{"compound": "Pb3GeSe4", "space_group": "I4/mmm, tetragonal", "method": "LDA", "C44 [GPa]": 22.09, "ω_max(Γ) of the simulation cell [cm^-1]": 151.7, "polycrystalline Poisson's ratio ν (Hill average)": 0.252, "longitudinal sound velocity v_l (polycrystalline) [km s⁻¹]": 3.675, "polycrystalline shear wave velocity [km s⁻¹]": 2.115, "elastic Debye temperature θ_D [K]": 237.1}
{"compound": "WMoO4", "space_group": "P-6m2", "method": "PET-OMat-S+D3(BJ) (machine-learned potential)", "C44 [GPa]": 9.15}
{"compound": "CdHg2STe2", "space_group": "P3m1, trigonal", "method": "GGA-PBE", "remark": "doubtful", "C44 [GPa]": 11.93, "polycrystalline Poisson's ratio ν (Hill average)": 0.356, "longitudinal sound velocity v_l (polycrystalline) [km s⁻¹]": 2.868, "polycrystalline shear wave velocity [km s⁻¹]": 1.356, "elastic Debye temperature θ_D [K]": 141.7}
{"compound": "ordered ZnS0.75Te0.25", "space_group": "P3m1, trigonal", "method": "PET-OMat-S (machine-learned potential)", "C44 [GPa]": 24.98, "polycrystalline Poisson's ratio ν (Hill average)": 0.291, "longitudinal sound velocity v_l (polycrystalline) [km s⁻¹]": 4.622, "polycrystalline shear wave velocity [km s⁻¹]": 2.509, "elastic Debye temperature θ_D [K]": 295.7}
{"compound": "AgCuAl2", "space_group": "P-6m2, hexagonal", "method": "EAM (force field)", "remark": "doubtful: it relaxed to a cell whose proportions differ from the given one's by over 8%", "C44 [GPa]": 21.40, "polycrystalline Poisson's ratio ν (Hill average)": 0.371, "longitudinal sound velocity v_l (polycrystalline) [km s⁻¹]": 4.869, "polycrystalline shear wave velocity [km s⁻¹]": 2.206, "elastic Debye temperature θ_D [K]": 296.3}
{"compound": "LaPt2GeSi", "space_group": "P4/nmm, tetragonal", "method": "PET-MAD-S 1.6 (machine-learned potential)", "C44 [GPa]": 49.98}
{"compound": "ordered In0.5Ga0.5Se0.5Te0.5", "space_group": "R3m, rhombohedral", "method": "LDA", "remark": "doubtful", "C44 [GPa]": 11.93, "polycrystalline Poisson's ratio ν (Hill average)": 0.250}
{"compound": "CoCuAl2", "space_group": "P4/mmm", "method": "MACE-MPA-0 (machine-learned potential)", "C44 [GPa]": 101.4}